{"compound": "low-density amorphous structure of InGaZnO4 at 5.53 grams per cubic centimetre", "system": "Zn atom (bonded to 4 O; 3.95 Å from the defect) at an O vacancy holding one H (charge +1; as H on metal; the missing O was bonded to 3 In and 1 Ga; nearest metals Ga at 1.9 Å, In at 2.3 Å, In at 2.4 Å, In at 2.5 Å and In at 3.0 Å)", "method": "HSE06 on r²SCAN geometries", "remark": "such values missed their lab check; a learned potential made the glass", "⁶⁷Zn quadrupole coupling C_Q (eQV_zz/h) [MHz]": -25.2}